Simulation summary

SrAg6In4 [P3], point defect Ge_In (11-fold site), on 1 of 12 sublattice sites / r2SCAN+SOC / density of states N(E) averaged over approximately E_F ± 0.4 eV: 0.358 states/eV per atom
Ba2Bi [I4/mmm], point defect Sn_Bi, dopant: Sn, 10% / LAK / density of states N(E) averaged over approximately E_F ± 0.4 eV: 0.441 states/eV per atom
Au5Ag2Cu [C2/m] / HSE06 / density of states N(E) averaged over approximately E_F ± 0.4 eV: 0.243 states/eV per atom
La2AuCu2 [P4/mbm], point defect Cd_Cu, on 1 of 12 sublattice sites / WC / density of states N(E) averaged over approximately E_F ± 0.4 eV: 0.823 states/eV per atom
Y3Pd8Au [Cm], Ag substituting for Pd (site 4 of 4), 1 in 24 / GGA-PBEsol (remark: doubtful: the cells may differ in a second way, such as a distortion that only some of them made, so their differences needn't come from the stated change) / density of states N(E) averaged over approximately E_F ± 0.4 eV: 0.480 states/eV per atom
Ga2AlN2As [P3m1], point defect S_As (next to 1 Al and 3 Ga), dopant: S, 12.5% / HISS / density of states N(E) averaged over approximately E_F ± 0.4 eV: 0.061 states/eV per atom
WP2 (tungsten diphosphide) [C2/m], point defect Cl_P (8-fold site), dopant: Cl, 12.5% / GGA-PBEsol / density of states N(E) averaged over approximately E_F ± 0.4 eV: 0.340 states/eV per atom
Zr5Pb3S [P63/mcm], point defect B_S, on 1 of 4 sublattice sites / GGA-PBEsol / density of states N(E) averaged over approximately E_F ± 0.4 eV: 0.541 states/eV per atom
ordered Ba0.25Ca0.75Al2 [R3m] / r2SCAN+SOC / density of states N(E) averaged over approximately E_F ± 0.4 eV: 0.476 states/eV per atom
Ti3NiS6 [P-31c], point defect Sn_Ni, on 1 of 4 sublattice sites / HSE06 / density of states N(E) averaged over approximately E_F ± 0.4 eV: 0.282 states/eV per atom
TaNbMoP3 [P3m1], point defect Hf_Ta, on 1 of 4 sublattice sites / GGA-PBEsol / density of states N(E) averaged over approximately E_F ± 0.4 eV: 0.342 states/eV per atom
FePtNi2 [P4/mmm], point defect Mn_Fe, on 1 of 8 sublattice sites / GGA-PBEsol / density of states N(E) averaged over approximately E_F ± 0.4 eV: 0.887 states/eV per atom / spin polarisation in the vicinity of the Fermi level: -45.02 % / net spin magnetic moment per cell: 38.59 μB / highest spin magnetic moment among all atomic sites: 3.452 μB